1. α-cristobalite SiO<sub>2</sub>(101) slab bearing 4.9 single silanols (≡Si-OH) per square nanometer of surface, band of the bend of OH bonded to Hf and Si (mixed with the bend of OH bonded to Si; motion of the slab's own bonds; the higher in wavenumber of 2 such; 2 modes per cell) at the reacting site before the step Hf-O-H* + HfCl4 → Hf-O-HfCl3* + HCl (earlier: HfCl4 binds at O-H and loses Cl as HCl, then H2O replaces the grafted group's Cl with OH, releasing HCl (three times)), A<sub>cell</sub> = 1.6 nm²: r2SCAN+rVV10 contribution of the assigned motion to the band 40 %
2. isolated neutral Al–Co atom pair, lowest electronic state found, relative to the separated-atom limit: scalar-relativistic LDA (remark: not checked against measurements) interaction energy at a separation of 0.15 Å 11766.1 eV, interaction energy at a separation of 0.2 Å 6728.8 eV, interaction energy at a separation of 0.25 Å 4293.5 eV, interaction energy at a separation of 0.3 Å 2816.6 eV, interaction energy at a separation of 0.35 Å 1893.9 eV, interaction energy at a separation of 0.4 Å 1316.8 eV
3. oxygen-deficient antipolar Pbca Hf<sub>0.5</sub>Zr<sub>0.5</sub>O<sub>2</sub> with cation fractions of 12.5% Y and 6.25% Ce compensated by vacancies at 3.12% of the oxygen positions, unstressed, disorder represented by a single Hf<sub>13</sub>Zr<sub>13</sub>Y<sub>4</sub>Ce<sub>2</sub>O<sub>62</sub> quasirandom cell: DFT-r2SCAN (remark: not checked against measurements; the polar phase is strongly distorted; a more distorted form of the stress-free polar phase is lower) energy relative to the polar orthorhombic Pca2_1 phase 8.0 meV per formula unit
4. reaction AlH2(acac)* → AlH(acac)* + H* on Ir(111), acac: acetylacetonate: rev-vdW-DF2 (remark: this method puts whole depositions too far uphill; a bond is so stretched that an adsorbate may be little more than its pieces) reaction energy relative to isolated adsorbed species, without coadsorbate interactions -0.04 eV
5. low-density a-InGaZnO<sub>4</sub> model with ρ = 5.24 g·cm⁻³, O atom (neighbours Zn at 1.93 Å (which has 4 O), In at 2.10 Å (6 O), Zn at 2.11 Å (5 O), In at 2.16 Å (5 O)), quenched sample no. 2, free of defects, convolved with a 1 eV broadening function, energies calibrated on the observed peak of ZnO: LAK with a full core hole on r2SCAN geometries (remark: such values missed their lab check; a learned potential made the glass) onset energy of the oxygen K-edge NEXAFS spectrum at the 0.25 Mb level 531.85 eV, normalized first moment of the O K-edge XAS spectrum over 528–548 eV 538.42 eV, O K-edge XAS peak position (1st of 2 peaks) 533.9 eV, E<sub>peak</sub> (O K-edge XAS, 2nd of 2 peaks) 537.4 eV
6. amorphous Si<sub>3</sub>N<sub>4</sub>, surface groups: 4.3 NH<sub>2</sub>/nm² + 4.3 NH/nm², tetrakis(dimethylamido)hafnium adsorbed on a full inhibitor layer of methanesulfonic acid (bound by MeSO3H + NH2* → CH3SO3* + NH3; 3.4 per nm²), slab cell with a surface area of 1.16 nm²: r2SCAN+rVV10 (remark: not checked against measurements; one patch of a glass that a learned potential made; the slab has a lower form) adsorption energy for molecular (undissociated) adsorption, negative if favourable -0.85 eV
7. hydroxylated (-111) surface of monoclinic ZrO<sub>2</sub> with 4.5 bridging OH groups per nm², O atom (in C2H3O2; bonded to C; accepting 2 H bonds from O) of reacted acetic acid (split into C2H3O2 (on Zr) and H (on O)), adsorbate coverage of 0.75 per nm²: HSE06 ΔSCF on r2SCAN+rVV10 geometries (remark: not checked against measurements; other products may be lower) O 1s binding energy minus that of O bonded to C in gaseous AcOH -1.76 eV
8. zinc- and zirconium-codoped wurtzite AlN, with 16.7% and 16.7% of cation sites occupied, respectively, (0001) thin film under +2% biaxial strain, one quasirandom Al<sub>32</sub>Zn<sub>8</sub>Zr<sub>8</sub>N<sub>48</sub> supercell: r2SCAN+rVV10 (remark: not checked against measurements) low-frequency dielectric constant for E ⊥ c, clamped cell 10.42, ε<sub>∥</sub>(0) for E ∥ c at fixed strain 15.00
9. SiCl<sub>4</sub>* → SiCl<sub>3</sub>* + Cl* on the Si-terminated NbSi<sub>2</sub>(10-12) surface: rev-vdW-DF2 (remark: this method missed its lab check) E<sub>TS</sub> − E<sub>IS</sub>, with the adsorbed reactant as initial state 0.45 eV, energy of the activated complex relative to the reactant in the gas phase 0.04 eV
10. gas-phase dissociation AlCl2(NEtMe) → AlCl2 + NEtMe: PBE0-D3(BJ)//ωB97X-D3(BJ) (remark: not checked against measurements) BDE at 0 K 3.75 eV
11. N<sub>2</sub>H<sub>4</sub> on clean TiN(100), molecularly adsorbed at 0.86 per nm²: vdW-DF2 minimum N-Ti distance between adsorbate N and surface Ti 2.49 Å
12. aqueous oxidation of the Si-H bond of Si(OSiH3)3-H (a cluster model of silicon's native oxide) by HO2⁻, extra explicit H2O: 3, etchant: 1 mol/L, reaction type: multistep oxidation: DLPNO-CCSD(T)/CBS//B3LYP-D4 plus ωB97M-V/SMD solvation (remark: this method missed its lab check; the change with temperature is unreliable) log10(k<sub>Eyring</sub>/s⁻¹) per bond at 80 °C with 1 mol/L etchant 3.3
13. cyclo[CH<sub>2</sub>CH<sub>2</sub>CH<sub>2</sub>CHCH]/RhSi(011) (MnP type, Si termination, axes b < a < c): rev-vdW-DF2 nearest surface Si distance from adsorbate C 1.95 Å, maximum C–C bond distance in the adsorbate 1.59 Å
14. ordered Hf<sub>0.5</sub>Zr<sub>0.5</sub>O<sub>2</sub> (space group P2<sub>1</sub>, no. 4), Cr<sub>Zr</sub> center, ordered alloy, chemical potentials referenced to the elemental phases: rev-vdW-DF2 with HSE06 band edges (remark: not checked against measurements) formation energy with the Fermi level at midgap 5.46 eV, stable charge state q at midgap E<sub>F</sub> -1 e
15. ruthenium incorporated at one Si lattice site 5.3 Å beneath the ZrSi<sub>2</sub>(021) surface (Si-terminated), axes c < a < b, Ru relaxes off the site: rev-vdW-DF2 (remark: this method missed its lab check on pure metals) substitution energy of Ru for Si relative to bulk Ru and bulk Si 1.22 eV
16. gaseous tetramethylethylenediamine (tmeda), C atom (bonded to 2 H, N and C; one of 2 alike), free molecule: r2SCAN on r2SCAN+rVV10 geometries Bader charge on C in the ground state 0.39 e, atoms-in-molecules (AIM) charge on C with the core vacancy present and its charge counted -0.71 e
17. nitrided SiO<sub>2</sub>/Si(110) system, Si dangling bond (backed by three Si, a centre of the Pb family) near the interface, 0.8 Å deep in the Si from interface 1, E<sub>F</sub> = E<sub>v</sub>(Si), H<sub>2</sub>-molecule reservoir: DFT-HSE06 (remark: one site in one model; not checked against measurements) defect formation energy from the H-passivated site, charge state +1 1.05 eV, defect formation energy from the H-passivated site, charge state 0 1.15 eV, defect formation energy from the H-passivated site, charge state -1 2.12 eV
18. aqueous species PtCl₆²⁻, octahedral, spin multiplicity 1: ωB97M-V/SMD//B3LYP-D4 with no outer waters energy of the highest occupied molecular orbital -9.540 eV, LUMO level (possibly a diffuse orbital) -0.941 eV, ΔG<sub>solv</sub> (implicit solvent) -676.6 kJ/mol, total dipole moment (COM origin) 0.00 D
19. amorphous In-Ga-Zn oxide (In:Ga:Zn = 2:1:2), O atom (neighbours Ga at 1.95 Å (which has 5 O), Zn at 1.99 Å (3 O), Zn at 2.10 Å (6 O), Zn at 2.25 Å (5 O); 3.06 Å from the defect) at an O vacancy holding one H (charge 0; as H on metal; the missing O was bonded to 2 In and 2 Zn; nearest metals Zn at 1.9 Å, In at 2.1 Å, In at 2.3 Å, Zn at 2.4 Å and Ga at 2.7 Å): HSE06 on r2SCAN geometries (remark: a learned potential made the glass; it may ionize in a larger cell; this form is never the stable one in HSE06) s-projected atomic spin population (PAW sphere) 0.009 electrons, n<sub>p</sub>↑ − n<sub>p</sub>↓ within the atomic PAW sphere 0.085 electrons
20. gaseous RuMe(CO), name: carbonyl(methyl)ruthenium: PBE0-D3(BJ)//ωB97X-D3(BJ) (remark: not checked against measurements; a ground state's spin is unsure) adiabatic electron affinity EA_ad 1.15 eV, negative-ion vertical detachment energy 1.89 eV
21. AlMe2Cl adsorbed on hydroxylated hexagonal La2O3(0001), with 10.0 OH per nm², molecularly adsorbed at 0.83 per nm²: ωB97M-V//r2SCAN+rVV10 (remark: not checked against measurements; one of several forms of this termination; the surface is metastable, as it has a lower form) adsorption energy relative to half a free dimethylaluminium chloride molecule, [AlMe2Cl]2 -2.11 eV
22. BN (space group F-43m), Cl on N's site: DFT-HSE06 (remark: a charge may not be stable; the host's gap may be too narrow) transition level ε(0/1−) measured from the VBM 5.51 eV, transition level ε(0/1−) measured down from the CBM 0.28 eV, transition level ε(1−/2−) measured from the VBM 5.56 eV, transition level ε(1−/2−) measured down from the CBM 0.23 eV
23. reaction Mo((CH3)3CN)2* → Mo(CH3C(CH2)(CH3)N)((CH3)3CN)* + H* on Si-terminated tetragonal MoSi2(112): harmonic transition-state theory on RPBE//rev-vdW-DF2 base-10 logarithm of the forward reaction rate constant in s⁻¹ at 200 °C -4.4, base-10 logarithm of the forward reaction rate constant in s⁻¹ at 300 °C -1.3, base-10 logarithm of the forward reaction rate constant in s⁻¹ at 400 °C 0.8, lg(k<sub>rev</sub>/s⁻¹) at 300 °C, site-normalised, unit coverages -9.6
24. hexagonal wurtzite Al<sub>0.67</sub>Sc<sub>0.33</sub>N with a cation-site Be fraction of 8.33% and an anion-site O fraction of 8.33%, zero pressure, one Al<sub>28</sub>Sc<sub>16</sub>Be<sub>4</sub>N<sub>44</sub>O<sub>4</sub> SQS, single-domain state: r2SCAN+rVV10 (remark: this method missed its lab check; uncertain, as one strain is very soft) piezoelectric strain constant d<sub>31</sub> -7.5 pm/V, piezoelectric strain constant d<sub>15</sub> -2.0 pm/V
25. α-gallium nitride, (Al<sub>Ga</sub>–O<sub>N</sub>) defect complex, charge +1, atom: Al with 3 N at 1.87 to 1.88 Å and 1 O at 1.90 Å, part of the defect: HSE06 ΔSCF on r2SCAN geometries (remark: such values missed their lab check, which had only other elements) Al 2p core-level binding energy shift relative to substitutional Al on the Ga site in charge state 0 0.94 eV
26. a-In–Ga–Zn–O with cation ratio In:Ga:Zn = 1:1:4, O atom (bonded to 1 In and 3 Zn; 2.79 Å from the defect) at an O vacancy holding one H (charge -1; as H on metal; the missing O was bonded to 1 In, 1 Ga and 1 Zn; nearest metals Ga at 2.0 Å, In at 2.1 Å, Zn at 2.4 Å, In at 3.2 Å and Zn at 3.5 Å): LAK on r2SCAN geometries (remark: such values missed their lab check; a learned potential made the glass; it may ionize in a larger cell; metals trap two of the electrons, and in HSE06 such forms are almost never as stable as charge +1) ¹⁷O quadrupole coupling C_Q (eQV_zz/h) -0.63 MHz
27. the gas-phase ion-pair formation e⁻ + AlH2(NH3) → AlH(NH3)⁺ + H⁻ + e⁻: r2SCAN-D4//ωB97X-D3(BJ) (remark: not checked against measurements) 0 K thermochemical threshold energy 8.38 eV
28. complexation reaction [In(H<sub>2</sub>O)<sub>6</sub>]³⁺ + C<sub>4</sub>H<sub>5</sub>NO<sub>4</sub>²⁻ = [In(C<sub>4</sub>H<sub>5</sub>NO<sub>4</sub>)(H<sub>2</sub>O)<sub>4</sub>]⁺ + 2 H<sub>2</sub>O in water, ligand, in any protonation state: iminodiacetate: DLPNO-CCSD(T)/CBS//B3LYP-D4 plus ωB97M-V/SMD solvation with no outer waters (remark: the same calculation in ωB97M-V/SMD missed its lab check; the method's mean absolute error on like measurements is 9.5 log units) log stability constant (log₁₀ K) at 25 °C 30.9
29. zinc-blende gallium arsenide (space group F-43m, no. 216), (As<sub>Ga</sub>–O<sub>As</sub>) defect complex, charge +1, atom: Ga with 1 O at 2.00 Å and 3 As at 2.44 to 2.51 Å, 2.0 Å from the defect: PBEsol ΔSCF on r2SCAN geometries (remark: such values missed their lab check, which had only other elements; one k-point can split like atoms by about 0.3 eV) E<sub>B</sub>(Ga 2p) − E<sub>B</sub>(Ga 2p, perfect crystal) 0.50 eV
30. MoOCl4 adsorbed on hydroxylated monoclinic HfO2(-111), with 2.3 terminal OH and 2.3 bridging OH per nm², coverage 0.76 per nm², intact: RPA@PBEsol//r2SCAN+rVV10 (remark: not checked against measurements; partly dissociated, with a bond stretched by over 18%; a bond of the surface opens) ΔE<sub>ads</sub> (negative means binding) -2.42 eV
31. diamond-cubic germanium, (N<sub>Ge</sub>–H<sub>i</sub>) defect complex, ground-state configuration in each charge state: DFT-r2SCAN (remark: unreliable, as a carrier is only weakly bound) lowest principal value of the elastic dipole tensor for q = -1, E<sub>F</sub> = E<sub>VBM</sub> (positive = expansive) -5.4 eV, intermediate principal double-force moment of the defect (elastic dipole, positive = expansive), charge -1, Fermi level at the top of the valence band -5.4 eV, highest principal component of the elastic dipole tensor, P<sub>max</sub> (charge state -1, Fermi level at the valence band maximum, positive for expansion of the host) 4.2 eV
32. isolated neutral Mg–S atom pair, lowest electronic state found, head-on collision, vs. center-of-mass energy: scalar-relativistic r2SCAN (remark: not checked against measurements) r<sub>min</sub> at 1 eV 1.664 Å, r<sub>min</sub> at 3 eV 1.579 Å, r<sub>min</sub> at 10 eV 1.397 Å, r<sub>min</sub> at 30 eV 1.135 Å, r<sub>min</sub> at 100 eV 0.824 Å, r<sub>min</sub> at 300 eV 0.601 Å